crystal & space group & case & functional & max. displacement of host atoms [Å] \\
\hline
VTi₃O₈ & P1 & neutral native vanadium interstitial, supercell of 36 atoms & DFT-PBEsol & 0.388 \\
4H-SiC & P63mc & neutral Si interstitial, 32-atom cell & DFT-PBE & 0.198 \\
selenium monosulfide (SeS) & P2 & neutral Oᵢ, supercell of 24 atoms & PBE+D3(BJ) & 0.446 \\
AlInO₃ & R32 & neutral Vac_O (next to 2 Al), supercell of 40 atoms & DFT-PBEsol & 0.255 \\
GaInScN₃ & Imm2 & neutral Nᵢ, 30-atom simulation cell, -2.4% equibiaxial strain parallel to (001), a {001} plane of the underlying tetragonal lattice & DFT-PBEsol & 0.696 \\
GaScYN₃ & P3m1 & neutral Nᵢ, supercell of 24 atoms & DFT-PBE & 0.498 \\
AlAg & Pmmn & neutral Hᵢ, -1.2% biaxial strain in the (010) plane, 32-atom supercell & DFT-PBE & 0.191 \\
Sn₃SiGe₄ & Cm & neutral Oᵢ, -0.5% biaxial strain in the (11-20) plane of the ordered structure, 32-atom supercell & DFT-PBE & 0.569 \\
Nb₃TaN₄ & Pmm2 & neutral Nᵢ, supercell of 32 atoms & DFT (LDA) & 0.676 \\
Li2S & I4/mmm & neutral S interstitial, under -1% of biaxial strain in the (001) plane, 48-atom cell & DFT-PBEsol & 1.031 \\
CaF2-type cobalt disilicide & - & neutral Coᵢ, supercell of 24 atoms & DFT-PBE & 0.096 \\
ZrTiO4 & Pmc21 & neutral Ti interstitial, 24-atom cell & DFT-PBEsol & 0.308 \\
rhombohedral antimony telluride & R-3m & neutral Teᵢ, +3% biaxial strain in the (0001) plane, 35-atom supercell & PBE+D3(BJ) & 1.293 \\
TiHfS₂Se₂ & P-3m1 & neutral Tiᵢ, supercell of 24 atoms & PBE+D3(BJ) & 0.101 \\
zirconium silicon sulfide (ZrSiS) & P4/nmm & neutral Sᵢ, -2.4% biaxial strain in the (001) plane, 24-atom supercell & DFT-PBEsol & 1.703 \\
K₆Si₂O₇ & P2₁/c & neutral Hᵢ, supercell of 30 atoms & DFT-PBE & 0.247 \\